formula, space group, functional, remark, highest Γ-point phonon frequency [cm-1]
ordered LuSc1.5Ga0.5N3, Pm, PET-OMAD-S (machine-learned potential), without LO-TO splitting, 643
Ni2GeS4, Fd-3m, LDA, without LO-TO splitting, 359
Ge3Si6C, Imm2, PET-OMAD-S (machine-learned potential), without LO-TO splitting, 543
Ta2CoZn, P4/mmm, PBEsol, without LO-TO splitting, 214